Simulation summary

1. perovskite compound KTaO3, coherently strained (001) film, biaxial ε_∥ = -2%, P4mm symmetry, referred to pseudocubic axes with b ≥ a: r2SCAN+rVV10 (remark: not checked against measurements) mean polar displacement of Ta along a 0.000 Å, mean polar displacement of Ta along b 0.000 Å, mean polar displacement of Ta along c 0.124 Å